formula, system, theory, remark, ΔBE(Zn 2p) relative to the Zn mean in the defect-free film [eV]
amorphous InGaZnO4 of low density (5.53 g/cm³), "Zn atom (neighbours O at 1.88, 1.88, 1.95 and 2.03 Å; nearest metal In at 2.96 Å; 3.88 Å from the defect) at interstitial H (charge +1; as a hydroxyl; nearest metals Zn at 2.4 Å, In at 2.6 Å, In at 2.7 Å, Ga at 2.9 Å and In at 3.4 Å)", LAK ΔSCF on r²SCAN geometries, "not checked against measurements; a learned potential made the glass; includes a lasting rearrangement of the glass; without the cell's charged background, about 0.2 eV higher per unit of positive charge", -0.29
amorphous In-Zn oxide (In:Zn = 1:3), "Zn atom (neighbours O at 1.85, 1.90 and 1.91 Å; nearest metal Zn at 3.04 Å; 2.46 Å from the defect) at an O vacancy (charge +2; the missing O was bonded to 2 In and 2 Zn; nearest metals In at 2.2 Å, Zn at 2.5 Å, Zn at 2.5 Å, In at 2.7 Å and In at 3.2 Å)", LAK ΔSCF on r²SCAN geometries, "not checked against measurements; a learned potential made the glass; without the cell's charged background, about 0.2 eV higher per unit of positive charge", 0.60